[DFT-r2SCAN] TbAuAl (space group Pnma): elastic constant (C44) = 71.0 GPa, elastic constant (C55) = 40.7 GPa, elastic constant (C66) = 45.7 GPa
[DFT-r2SCAN] Nb6SnBi (space group Pm-3): elastic constant (C11) = 268 GPa, elastic constant (C12) = 120 GPa, elastic constant (C44) = 42.4 GPa